the reaction Ti(NH3)Cl2* → Ti(HCl)(NH2)Cl* on N/Ti-terminated TiN(100) / harmonic transition-state theory on RPBE//rev-vdW-DF2 / log10 of the forward rate constant in s⁻¹ at 200 °C -2.4 / log10 of the forward rate constant in s⁻¹ at 300 °C 0.3 / log10 of the forward rate constant in s⁻¹ at 400 °C 2.3 / log10(k_rev/s⁻¹) at 300 °C 12.0